Ag2Cu5 (space group R-3m), (0001) surface, 14.8 Å film / r2SCAN / average distance from each atom to its closest neighbor 2.551 angstrom / geometric slab thickness excluding atomic radii 12.32 angstrom / shortest interatomic distance 2.493 angstrom
GeO2 (space group Ima2) / HSE06 / lattice constant c 5.167 angstrom